GGA-PBEsol predicts that tetragonal Co5Ir [P4/mmm] has a net magnetization of 1.28 Bohr magnetons per atom.

r²SCAN predicts that FeSi [P21/c] has a net magnetization of 0.48 Bohr magnetons per atom. As measured, FeSi (phase not stated) has a saturation moment per atom of 0.1 μB (5 K, disordered alloy, per Fe atom, magnetisation measurements).

mTASK gives cubic LaCoZn3 [Pm-3m] (under 15 GPa pressure) (remark: doubtful) a net magnetization of 0.25 Bohr magnetons per atom.

SCAN predicts that rhombohedral AgVS2 [R3m] (lattice fixed to that of NaVS2) has a net magnetization of 0.50 Bohr magnetons per atom.

HSE12 gives orthorhombic Li2InNiF8 [Cmmm] a net magnetization of 0.08 Bohr magnetons per atom.

AM05 gives tetragonal Co2PdFe9 [P4/mmm] a net magnetization of 2.25 Bohr magnetons per atom.

GGA-PBEsol gives tetragonal MnFe2In [P4/mmm] a net magnetization of 1.93 Bohr magnetons per atom.

PBEsol+D3(BJ)-ATM predicts that hexagonal VZnGa [P6_3/mmc] (under 6 GPa pressure) has a net magnetization of 0.31 Bohr magnetons per atom.

r²SCAN gives trigonal SrCoAlO6 [P-31c] (lattice fixed to that of SrCoGaO6) (remark: doubtful: two programs disagree under PBEsol) a net magnetization of 0.44 Bohr magnetons per atom.

GGA-PBEsol gives tetragonal NpRh2Ge2 [I4/mmm] a net magnetization of 0.83 Bohr magnetons per atom.

TM predicts that tetragonal Sc2MnAg [P4/mmm] has a net magnetization of 0.26 Bohr magnetons per atom.

GGA-PBEsol predicts that tetragonal NdNb2Al4 [I4/mmm] (remark: doubtful) has a net magnetization of 0.48 Bohr magnetons per atom.

TASK gives CaLaMn4Ge4 [P4/mmm] a net magnetization of 1.50 Bohr magnetons per atom.

GGA-PBEsol gives MoMn2Al5 [I4/mmm] (-3% uniaxial strain along [100]) a net magnetization of 0.50 Bohr magnetons per atom.

r²SCAN gives BaCoSeSO8 [Cm] (spins parallel) a net magnetization of 0.25 Bohr magnetons per atom.

r²SCAN predicts that tetragonal SrMnBi2 [I-4m2] (under 1.5 GPa pressure) has a net magnetization of 0.00 Bohr magnetons per atom.

PBEsol+SOC gives rhombohedral SrBiFeNbO6 [R3] (ε_biax = -1.5% in the (0001) plane) a net magnetization of 0.40 Bohr magnetons per atom.

PBEsol+U gives rhombohedral LaFeO3 [R-3c] (spiral magnetic structure, 90° turn angle) a net magnetization of 0.00 Bohr magnetons per atom. In experiments on LaFeO3 (orthorhombic perovskite, Pnma), the saturation moment per atom is 0.0088 μB (single crystal, in a saturating field, weak ferromagnetic moment of canted antiferromagnet, bulk).

rVV10+SOC predicts that α-O [C2/m] (ε_biax = -4.5% in the (100) plane) has a net magnetization of 1.00 Bohr magnetons per atom.

r²SCAN predicts that Mn4CoNi15 [P4/mmm] has a net magnetization of 1.32 Bohr magnetons per atom.

r²SCAN gives Sr2ScRuO6 [Fm-3m] (remark: not the ground state) a net magnetization of 0.30 Bohr magnetons per atom.

GGA-PBEsol predicts that monoclinic Li2GaMnSe4 [P2/m] (FM state) has a net magnetization of 0.45 Bohr magnetons per atom.

r²SCAN predicts that cubic ZrRuMnAl [F-43m] (uniaxial [001] strain of +0.8%) has a net magnetization of 0.87 Bohr magnetons per atom.

LDA predicts that trigonal Co8NiAg [P3m1] has a net magnetization of 1.29 Bohr magnetons per atom.